Calculated properties

PbAu₂Sb₂ [C2/m, #12]; DFT-HSE06; theoretical VBM–CBM gap: 0.00 eV
PtB₂ (platinum diboride) [Pmmn, #59]; DFT-r2SCAN; formation energy per atom: 0.19 eV atom⁻¹
CuPt₂Nb [P4/mmm, #123]; DFT-r2SCAN; cell volume per atom: 15.0 Å3/atom
AlGa₃In₂Sb₆ [P3m1, #156]; PET-MAD-S 1.6 (machine-learned potential); lowest zone-center optical phonon frequency (negative if imaginary): 25.31 cm^-1; average lattice thermal conductivity at 300 K: 11.31 W/mK; κ_L perpendicular to c at 300 K: 13.15 W/mK; c-axis phonon thermal conductivity κ_ph at T = 300 K: 7.645 W/mK; mean κ_lat of the monoisotopic crystal at T = 300 K: 11.44 W/mK